Formula; Symmetry; Case; Method; Remark; κ_lat(300 K) at a defect concentration of 1×10²¹ cm⁻³ [W/(m·K)]
3C-SiC; F-43m; V_Si, defect charge +2, carrier-phonon scattering not included; PBEsol (partly with r2SCAN force constants) + T-matrix and Boltzmann transport; "the same calculation in r2SCAN missed its lab check on dopants that give free carriers; the defect's scattering is probably a little low; may not be converged in the phonon mesh; the change in the bonds probably reaches beyond the atoms calculated; rough, as it's largely extrapolated to long waves; rough, as its electronic state depends on the k-points; a lower structure may have been missed; this charge state may not be the stable one; sensitive to a small gap between the defect's levels"; 55.2